Simulation summary

Cr4WC4N in R-3m by DFT (PBEsol) => density of states within about 0.2 eV of the Fermi energy 0.799 states/eV per atom, near-EF spin polarization 27.97 %, maximum local spin moment 1.377 Bohr magnetons
Nb2 S4 Se2 W1 in P3m1, +1.5% (0001) biaxial strain by rev-vdW-DF2 => density of states within about 0.2 eV of the Fermi energy 0.695 states/eV per atom, total energy per atom referenced to zero strain 6.044 meV per atom, mean in-plane normal stress in the tension-positive convention 3.180 GPa